Crystal  Space group  System  Functional  Remark  Result
TS for inward diffusion of P into the stepped Ru(10-15) surface  -  areal density 1.0 P nm⁻², hop between the lowest-energy on-surface site and the lowest-energy site 2.15–4.3 Å beneath the surface  rev-vdW-DF2  -  wavenumber ν̃ of the lower of two localised P modes across the path in a static lattice 491 1/cm; P vib. freq. (fixed host, higher of 2 modes ⊥ to path) 501 1/cm
reaction RuCp2* → Ru(cyclo[CCHCHCHCH])(Cp)* + H* on Al-terminated RuAl(100) precovered with 16.1 H per nm²  -  supercell area of 1.61 nm²  rev-vdW-DF2  this method missed its lab check on clean surfaces' barriers; the barrier may be too high, as the path starts above the reactants' lowest state; the barrier may be too low, as DFT didn't follow the whole path; any barrier to entering the layer is left out  transition-state energy referenced to the vapor-phase reactant -0.84 eV
gas-phase conversion of Sc(N(CH3)2)3 to Sc(N(CH3)2)2(SiH3) by SiH4 with elimination of HN(CH3)2  -  -  transition-state theory with Eckart tunneling on PBE0-D3(BJ)//ωB97X-D3(BJ)  not checked against measurements  log10 of the high-pressure-limit rate constant (cm³ molecule⁻¹ s⁻¹) at 100 °C -18.3; log10 of the high-pressure-limit rate constant (cm³ molecule⁻¹ s⁻¹) at 200 °C -16.1; log10 of the high-pressure-limit rate constant (cm³ molecule⁻¹ s⁻¹) at 300 °C -15.2; log10 of the high-pressure-limit rate constant (cm³ molecule⁻¹ s⁻¹) at 400 °C -14.6
electron-induced loss of a singly charged hydrogen cation from gas-phase SeH(NiPr2) leaving neutral Se(NiPr2) and 2 free electrons  -  -  ωB97M-V//ωB97X-D3(BJ)  not checked against measurements  thermochemical threshold at 0 K 16.05 eV
bare Al(111) surface  -  ordered monolayer of the phosphonic acid C6H7O3P (R-PO(OH)2 → RPO3H* + ½ H2, R = phenyl), coverage 4.84 molecules nm⁻², 2 per surface cell  rev-vdW-DF2  this kind of calculation missed its lab check; such changes were mostly too negative; a thicker slab binds a little more weakly  work function shift ΔΦ on coating -1.99 eV
HfSiO4  I41/amd, tetragonal  Cd substituting for Si  r2SCAN with HSE06 band edges  an unsure finite-size correction; may be too deep; the host's gap may be too narrow  ε(2-/4-) − Ev 6.48 eV; Ec − ε(2-/4-) 0.77 eV
ordered GeSe0.75S0.25  P-1, triclinic  H substituting for S, ordered phase of the alloy, optimal growth conditions for incorporation, chemical potentials of -0.71 eV (H) and -0.6 eV (S) relative to their elemental references  r2SCAN+rVV10 with HSE06 band edges  not checked against measurements  formation energy E_f of the defect with charge +1 for a Fermi level at the top of the valence band 1.87 eV; formation energy E_f of the defect with charge 0 for a Fermi level at the top of the valence band 2.70 eV; formation energy E_f of the defect with charge -1 for a Fermi level at the top of the valence band 3.35 eV; energy of defect formation with the Fermi level at the gap centre 2.59 eV
amorphous Ga2O3  -  Ga atom (bonded to 5 O and 1 H; to 5 O without the defect; 2.15 Å from the defect) at interstitial H (charge -1; as H on metal; nearest metals Ga at 1.5 Å, Ga at 2.2 Å, Ga at 2.7 Å, Ga at 2.8 Å and Ga at 2.9 Å)  r²SCAN  such values missed their lab check; a learned potential made the glass; usually not the lowest form at this charge  ⁷¹Ga C_Q -12.2 MHz; quadrupolar asymmetry 0.60
a-SrTiO3  -  reaction Ti-O + NH3 → Ti-NH2 + H-O of one molecule with one Ti-O bond, for one 1.77 Å Ti–O bond chosen for a low-energy transition state, attacked Ti bonded to 5 O, leaving O bonded to 1 Ti and 3 Sr at 91°, 100° and 147° to that bond  r2SCAN+rVV10  a learned potential made the glass; other bonds change too; the attacked bond doesn't fully break  ΔE_ZPE at the TS (vs. free gas + empty glass) 0.01 eV; change in zero-point energy on reaction (from the free molecule and the empty glass) 0.09 eV
NiSi2  Fm-3m, cubic  aluminum atoms randomly occupying silicon lattice sites, defect-to-lattice-site ratio 12.1:100, corresponding to 18% of the silicon positions  GGA-PBEsol  -  density 4.82 g cm⁻³; (V − V_perfect)/V_perfect at equal number of lattice sites (uncertainty ≥ 0.5 pp) 0.6 %
atomic P adsorbate on the Ti(0001) slab  -  1.9 × 10¹⁴ P atoms/cm², lowest-energy position  rev-vdW-DF2  magnetic, but relaxed without spin  P z-coordinate relative to the top atoms of the clean slab (positive towards vacuum) 1.49 angstrom; closest phosphorus–titanium contact distance 2.38 angstrom; q_Bader(P) -1.28 e
wurtzite GaN  P63mc  O on N's site next to a vacancy of N, charge +1, spin 1/2, about Cs symmetry, nucleus: O with 4 Ga at 1.97 to 2.10 Å, part of the defect, 2.1 Å from the atom with the most spin  DD-PBE0 on HSE06 geometries  -  ¹⁷O isotropic hyperfine coupling constant -108 MHz; electron–nuclear dipolar coupling constant T for ¹⁷O (A∥ = A_iso + 2T) -8.63 MHz; eQV_zz/h at the ¹⁷O nucleus 1.25 MHz; integrated spin magnetization in the atom's Voronoi volume 0.071 electrons